Q: What does r2SCAN give for tetragonal MgPt6Ge in P4/mmm?
A: The bulk resistivity times mean free path along the axis where the product is largest is 11.5 ×10⁻¹⁶ Ω m².

Task: estimate the r2SCAN result for La6Au5In in Immm.
Answer: bulk resistivity times mean free path along the axis where the product is largest 20.5 ×10⁻¹⁶ Ω m²

Task: estimate the r2SCAN result for tetragonal Y2ScPd2 in P4/mbm.
Answer: bulk resistivity times mean free path along the axis where the product is largest 36.5 ×10⁻¹⁶ Ω m²

Task: estimate the r2SCAN result for orthorhombic Cu3As in Pmmn.
Answer: bulk resistivity times mean free path along the axis where the product is largest 30.5 ×10⁻¹⁶ Ω m²